First-principles data

formula; case; method; remark; result
clean GaAs(110); "surface Ga atom (bonded to 3 As, and to N of the adsorbate; 0.4 Å below the adsorbate-free surface's top heavy atom) beside the adsorbed product of the step N2H4 → NHNH2* + H* (N2H4 dissociates at a bond to H), θ = 0.74 nm⁻²"; r²SCAN ΔSCF on r²SCAN+rVV10 geometries; "its lab check passed, but had no case like this; the product may have lower forms"; "binding energy offset of the gallium 2p3/2 photoemission peak from the substrate's own peak 0.33 eV; initial-state Ga 2p3/2 chemical shift referenced to the substrate signal 0.03 eV; final-state relaxation term in BE(Ga 2p3/2) − BE(substrate Ga 2p3/2) 0.30 eV"
(010) β-Ga₂O₃ hydroxylated to 5.8 bridging and 5.8 terminal OH/nm²; "surface Ga atom (bonded to 5 O; 1.6 Å below the adsorbate-free surface's top heavy atom) beside the adsorbed product of the step O-H* + Si2Cl6 → O-Si(SiCl3)Cl2* + HCl (SiCl3 = trichlorosilyl), θ = 0.73 nm⁻²"; HSE06 ΔSCF on r²SCAN+rVV10 geometries; "its lab check passed, but had no case like this; the product may have lower forms"; binding energy offset of the gallium 2p3/2 photoemission peak from the substrate's own peak 0.33 eV